Calculated properties

BrCl2CsSc [P4/mmm]
functional: GGA-PBEsol
remark: doubtful: the cell and its end members may not have kept one structure
CsScBr3–CsScCl3 mixing energy (Pm-3m endmembers as reference): 6.403 meV atom⁻¹